CsLiZnO2 (space group P3m1) / GGA-PBEsol / electron band mass: 0.30 mₑ
Sn2Se3 (space group P-3m1) / optB88-vdW (remark: doubtful: it includes the strain energy of another functional's geometry) / E_f: -0.4 eV/atom
InGaAl6N8 (space group P3m1) / PET-MAD-S 1.6 (machine-learned potential) / bulk modulus B: 183 GPa
GaB7N8 (space group P3m1) / PBEsol+D3(BJ) (remark: doubtful: it includes the strain energy of another functional's geometry) / ΔE_mix vs. P63mc GaN and P63mc BN: 202.6 meV per atom